{"formula": "a-In–Ga–Zn–O with cation ratio In:Ga:Zn = 1:2:1", "case": "18 Zn atoms, no defects, quench #1", "xc": "DFT-r2SCAN", "remark": "not checked against measurements; a learned potential made the glass", "width (standard deviation) of the distribution of initial-state 1s shifts over zinc atoms [eV]": 0.23, "lowest Zn 1s binding energy relative to the mean over Zn atoms (initial state) [eV]": -0.33, "most positive initial-state Zn 1s chemical shift from the average binding energy of these zinc atoms [eV]": 0.54}
{"formula": "amorphous In-Ga-Zn oxide (In:Ga:Zn = 1:3:6)", "case": "42 Zn atoms, defect-free, quenched sample 1", "xc": "DFT-r2SCAN", "remark": "not checked against measurements; a learned potential made the glass", "width (standard deviation) of the distribution of initial-state 1s shifts over zinc atoms [eV]": 0.33, "lowest Zn 1s binding energy relative to the mean over Zn atoms (initial state) [eV]": -0.85, "most positive initial-state Zn 1s chemical shift from the average binding energy of these zinc atoms [eV]": 0.75}